Simulation summary

At the HSE06 level, interstitial H near the interface of pseudomorphic Ge on Si(001) (2.7 Å into the Si from interface 1, bonded to 1 Ge + 1 Si at charge +1, bonded to 1 Si at charge -1) (remark: one site in one model; this method missed its lab check) shows an isotropic 29Si hyperfine splitting constant of the atom bearing the most spin density, in the 0 charge state of -112.6 MHz.

At the HSE06-D3(BJ)//r2SCAN+rVV10 level, the reaction [C4H10N]* + HfCp(NMe2)3 → NMe2* + [C4H10N]Hf(C5H5)(NMe2)2 (HfCp(NMe2)3 = (cyclopentadienyl)tris(dimethylamido)hafnium) at a full inhibitor layer of butylamine (bound by BuNH2 + OH* → C4H10N* + H2O; 4.2 per nm²), less one molecule per cell, on a-HfO₂ with a surface OH coverage of 6.7 per nm² (A = 1.19 nm² per cell) (remark: not checked against measurements; from a constrained structure, not a true saddle; one patch of a glass that a learned potential made; the constraint may raise the top) shows an apparent activation energy relative to the separated reactants of 0.62 eV and an activation barrier from the adsorbed state of 1.48 eV.

According to transition-state theory on ωB97M-V//r2SCAN+rVV10, MoO2Cl2 adsorbed on a full inhibitor layer of dichlorodimethylsilane (bound by SiMe2Cl2 + H* → SiC2H6Cl* + HCl; 2.8 per nm²) on a-SiO₂ with a surface OH coverage of 4.1 per nm² (cell footprint 1.45 nm², gas pressure set to 10 Pa) (remark: not checked against measurements; one patch of a glass that a learned potential made; the slab has a lower form; with estimated vibrations) has a log₁₀ of the equilibrium fractional surface coverage of the undissociated molecule at 400 °C, reactions excluded of -9.8.

At the r2SCAN+rVV10 level, H2 adsorbed on a full inhibitor layer of butanethiol (bound by BuSH + OH* → C4H9S* + H2O; 2.7 per nm²) on a-TiO₂ with a surface OH coverage of 4.1 per nm² (A = 1.46 nm² per cell) (remark: one patch of a glass that a learned potential made) shows a minimum H(molecule)–Ti(surface) distance of 3.47 angstrom and a net Bader charge of the adsorbed molecule of -0.01 e.

At the r2SCAN+rVV10 level, the reaction GaMe3 → GaMe2* + Me* (dissociative adsorption) on pristine Ir(111) surface (A = 1.02 nm² per surface cell) (remark: this method missed its lab check on barriers; no saddle was found) shows a ΔE‡ (from the start of the path) of 0.00 eV.

According to PBE0-D3(BJ), the gas-phase reaction V(OiPr)4 + NH3 → V(NH2)(OiPr)3 + iPrOH (remark: not checked against measurements; the barrier from the reactants' complex may be much higher) has a single-step enthalpy of the transition state relative to separated reactants at 298 K of 61.8 kJ mol⁻¹ and an activation entropy ΔS‡ at 298 K and 1 bar, elementary step, referenced to the isolated reactants of -169 J/(mol K).

At the rev-vdW-DF2 on r2SCAN+rVV10 geometries level, Pd adatom on free-standing 1L 1H-WSe₂ with a WSe6 nanopore (one W and all six Se bonded to it absent) (remark: not checked against measurements; the empty opening is metastable; leaving the opening costs more) shows an energy barrier for passing through the monolayer from its lowest-energy site of 0.10 eV.

According to r2SCAN, an O atom (bonded to 3 In and 1 Ga; 3.75 Å from the defect) at an O vacancy holding one H (charge +1; as H on metal; the missing O was bonded to 3 In; nearest metals In at 2.0 Å, In at 2.2 Å, In at 2.5 Å, Ga at 3.4 Å and In at 3.4 Å) in amorphous In-Ga oxide (In:Ga = 1:1) (remark: not checked against measurements; a learned potential made the glass; without the cell's charged background, about 0.2 eV higher per unit of positive charge; with the core hole its sign may differ) has an initial-state ΔBE(O 1s) vs. the O mean in the defect-free film of 0.15 eV and an O 1s BE shift (initial state only, same atom, defective minus pristine) of 0.04 eV.

At the r2SCAN level, P on Ti's site in Pb2ZrTiO6 [R3m] shows a nearest-neighbour P–O distance, charge state +1 of 1.70 angstrom, an off-centre displacement of the P atom at charge +1 of 0.11 angstrom, a nearest-neighbour P–O distance, charge state -1 of 1.55 angstrom and an off-centre displacement of the P atom at charge -1 of 1.42 angstrom.

According to CCSD(T)//ωB97X-D3(BJ), the gas-phase ion-pair formation e⁻ + Pt(CO)2 → Pt(CO)⁻ + CO⁺ + e⁻ (remark: not checked against measurements) has a 0 K thermochemical limit for the reaction of 14.79 eV.

According to r2SCAN-D4/SMD//B3LYP-D4, the aqueous cleavage of the Si-F bond of Si(OSiH3)2(OH)-F (a cluster model of fluorinated SiO2) by OH⁻ (1 M etchant, 3 more waters treated explicitly, associative channel) (remark: this method missed its lab check; the change with temperature is unreliable) has a log10 of the Eyring rate constant per bond (s⁻¹) at 80 °C and 1 M etchant of 4.1.

According to ωB97M-V//ωB97X-D3(BJ), gaseous Ge(allyl)Cl3 (name: (allyl)trichlorogermane) has a C 2p character of the vertically ionized orbital of 81 %, a Cl 3p character of the vertically ionized orbital of 9 % and a root-mean-square orbital radius r_rms of the electron removed by vertical ionization of 2.0 angstrom.

According to HSE06-D3//r2SCAN+rVV10, trisilylamine adsorbed on Si(100)-(2×1), with one Cl on each dimer atom (not dissociated, surface concentration 0.85E14 cm-2) (remark: not checked against measurements) has an adsorption energy (negative if bound) of -0.44 eV.

According to r2SCAN-D4//ωB97X-D3(BJ), the association complex formed by WO₂Cl₂ and AlI₃ in the gas phase before they exchange ligands to yield WO₂ClI and AlClI₂ (singlet state) (remark: not checked against measurements) has a relative enthalpy at 298 K (vs. separated reactants) of -99.4 kJ mol⁻¹.

At the binary-encounter-Bethe (BEB) theory on Hartree-Fock orbitals with an ωB97M-V threshold level, gaseous AlCl3(C2H4) (name: trichloro(ethylene)aluminium) (remark: not checked against measurements) shows an ionization rate constant K_iz for Maxwellian electrons at T_e = 2 eV of 2.3e-16 m³/s, an ionization rate constant K_iz for Maxwellian electrons at T_e = 3 eV of 2.4e-15 m³/s, an ionization rate constant K_iz for Maxwellian electrons at T_e = 5 eV of 1.9e-14 m³/s and an ionization rate constant K_iz for Maxwellian electrons at T_e = 10 eV of 1.1e-13 m³/s.

According to scalar-relativistic ωB97M-V, a single gas-phase pair of neutral Tc and Pt atoms (zero of energy at infinitely separated atoms, lowest electronic state obtained) (remark: not checked against measurements) has an interatomic potential energy U(r) at r = 0.9 Å of 409.6 eV and an interatomic potential energy U(r) at r = 1 Å of 246.7 eV.

At the ωB97X-D3(BJ) level, the homogeneous gas-phase reaction of the Mo(N(CH₃)₂)4 precursor with SiH₄ (silylated product Mo(N(CH₃)₂)3(SiH₃), byproduct HN(CH₃)₂) shows a first reactant's reacting Mo–N bond length of 1.93 angstrom, a Mayer bond order (MBO) of the reactive Mo–N bond in the first reactant of 0.96, a Hirshfeld stockholder charge of the first reactant's molybdenum atom of 0.64 e, a reacting H-Si bond distance in reactant 2 of 1.48 angstrom and a Mayer bond order of the reacting H-Si bond in the second reactant of 0.96.

At the PBE0-D3(BJ)//ωB97X-D3(BJ) level, the gas-phase dissociative electron attachment e⁻ + SnCl2(OMe) → SnCl2⁻ + OCH3 (remark: not checked against measurements) shows a 0 K thermochemical limit for the reaction of -0.39 eV.

At the r2SCAN+rVV10 level, NaCl-type AlN with Cr substituting 4.17% of the cations (no applied stress, one SQS realization with cell contents Al₄₆Cr₂N₄₈) shows an average QTAIM atomic charge of Al of 2.54 e, an average QTAIM atomic charge of Cr of 1.62 e and an average QTAIM atomic charge of N of -2.51 e.

According to ωB97X-D3(BJ), the reaction of IrH(CO)₄ with HCl to form IrCl(CO)₄ and H₂ in the gas phase has a first reactant's reacting Ir–H bond length of 1.62 angstrom, a Mayer bond order (MBO) of the reactive Ir–H bond in the first reactant of 0.76, a Hirshfeld stockholder charge of the first reactant's iridium atom of -0.02 e, a reacting H-Cl bond distance in reactant 2 of 1.28 angstrom and a Mayer bond order of the reacting H-Cl bond in the second reactant of 0.99.

According to r2SCAN-D4//ωB97X-D3(BJ), the loss of Cl⁻ from AlCl₃(OH₂) on gas-phase electron attachment to leave neutral AlCl₂(OH₂) (remark: not checked against measurements) has a 0 K thermochemical limit for the reaction of 1.57 eV.

At the r2SCAN ΔSCF on HSE06 geometries level, an N atom (bonded to 2 Si at 1.74 to 1.78 Å and 1 Ga at 1.83 Å; 3.0 Å from the defect's centre; 1.1 Å into the amorphous Si3N4 from the interface at the Ga face (0001) of GaN) at an N vacancy (charge +3; 1.4 Å into the GaN from the interface at the Ga face (0001) of GaN) in a stack of Si3N4 on the polar faces of GaN (remark: atoms' shifts narrowly missed their lab check; one small model of the interface) shows a N 1s binding energy shift with respect to the same atom without the defect of 1.49 eV.

At the PBE0-D3(BJ)//ωB97X-D3(BJ) level, the gas-phase dissociative electron attachment e⁻ + NiHF → NiH⁻ + F (remark: not checked against measurements; a ground state's spin is unsure) shows a 0 K thermochemical limit for the reaction of 3.81 eV.

At the harmonic transition-state theory on rev-vdW-DF2 level, SiF₂CH₃* → SiFCH₃* + F* on Mo(110) (remark: this method missed its lab check on barriers) shows a log10(k_1/s⁻¹), forward step, T = 200 °C of 7.5, a log10(k_1/s⁻¹), forward step, T = 300 °C of 8.5, a log10(k_1/s⁻¹), forward step, T = 400 °C of 9.2 and a 300 °C reverse rate constant per site at unit coverages, log10(k/s⁻¹) of 9.9.

At the ωB97M-V//ωB97X-D3(BJ) level, the gas-phase dissociative electron attachment e⁻ + SeH(OEt) → Se(OEt) + H⁻ (remark: not checked against measurements) shows a 0 K thermochemical limit for the reaction of 2.16 eV.

At the transition-state theory on rev-vdW-DF2//r2SCAN+rVV10 level, the reaction [C6H6N]* + SiH2I2 → I* + [C6H6N]SiH2I at a full inhibitor layer of aniline (bound by aniline → C6H6N* + ½ H2; 5.4 per nm²), less one molecule per cell, on pristine Cu(111) (cell footprint 1.48 nm², gas pressure set to 10 Pa) (remark: not checked against measurements; from a constrained structure, not a true saddle; the top may be a constrained point on the way into the layer; with estimated vibrations) shows a log10 of the net rate per site in s⁻¹ at 250 °C, ignoring competing reactions of -6.7, a log10 of the net rate per site in s⁻¹ at 400 °C, ignoring competing reactions of -5.0 and a log10 of the net rate per site in s⁻¹ at 550 °C, ignoring competing reactions of -3.8.

According to RPBE on r2SCAN geometries, the recoil ejection of H from the surface of H-modified Ru(0001) (4.0 H nm⁻² added to the bare surface) (topmost H, bonded to 3 Ru atoms of the slab, initial velocity along the outward normal, 0.76 nm² supercell, T = 0 K) (remark: the same calculation in r2SCAN missed its lab check on differences between elements' cohesive energies) has a vertical dissociation energy for removing a neutral hydrogen atom at fixed geometry of 2.75 eV.

At the ωB97M-V//ωB97X-D3(BJ) level, electron-impact ion-pair formation from gas-phase YH₂(NH₂) yielding YH₂⁺ and NH₂⁻ (remark: not checked against measurements) shows a 0 K thermochemical limit for the reaction of 9.89 eV.

At the ωB97M(2)//PBE0-D3(BJ) level, the gas-phase reaction [NbMe5]2 → 2 NbMe5 (remark: not checked against measurements; the dimer is a loose pair) shows a dissociation enthalpy ΔH at 298 K of 12.1 kJ mol⁻¹.

At the r2SCAN+rVV10 level, initially bare bixbyite In2O3(111), after replacing 3.4 O per nm² by S (surface area of 1.78 nm² per cell) shows a mean net atomic charge (Bader) before modification, surface In that gains 1 added S neighbours of 1.91 e, a q_In from Bader analysis, averaged over surface In with 1 bonded added S, after modification of 1.80 e, a pre-modification average In–O back-bond distance (bonds that remain unbroken) at surface In sites that bind 1 added S of 2.186 angstrom and a post-modification average In–O back-bond distance (unbroken bonds) at surface In sites with 1 added S of 2.173 angstrom.

At the r2SCAN level, S substituting for Si at the coincidence interface of tetragonal WSi2(110) with Si-terminated 3C-SiC(111) (1 solute per 0.71 nm², 4:9 surface unit cell match, twist angle 0.2°, SiC strain -1.7% and -2.5%) (remark: this method missed its lab check; an idealized interface, with no sites tried inside the SiC) shows a change in ideal work of separation per segregant atom, Rice-Wang thermodynamic model, segregant on the WSi₂ fracture surface (negative if embrittling) of -0.35 eV and a solute-induced change in the work of separation per unit area, with the solute left on the WSi₂ fracture surface of -0.08 J/m^2.

According to HSE06, Ti substituting for Si complexed with a N vacancy in β-silicon nitride [P6₃/m, #176] (charge 0, spin 1/2, on the N site with 3 Si at a mean 1.73 Å, about Cs symmetry, nucleus: N with 3 Si at 1.76 to 1.77 Å and 1 Ti at 2.75 Å, 2.75 Å from the atom with the most spin) has a ¹⁴N Fermi contact hyperfine constant of 20.3 MHz, a nitrogen-14 anisotropic hyperfine parameter (A∥ − a)/2 of 2.21 MHz, a C_Q(¹⁴N) of -2.09 MHz, a η_EFG of 0.21, a Voronoi spin population of the atom of 0.048 electrons and an integrated s spin density inside the atomic PAW sphere of 0.007 electrons.